Simulation summary

transition state for H diffusion into the ferromagnetic Ni(111) surface, H coverage 10.5 nm⁻² (5 per cell), least strongly bound atom between its lowest-energy surface and subsurface (depth ≤ 2.15 Å) sites, others stay on the surface by rev-vdW-DF2 => height of H relative to the top atomic plane of the clean surface -0.06 angstrom, r(H–nearest Ni) 1.52 angstrom, shortest distance from the H atom to another H atom 1.97 angstrom, distance d_H–H to the nearest neighbouring H of the overlayer 1.97 angstrom, net Bader charge of H -0.20 e, change in the total magnetic moment of the slab -2.4 μB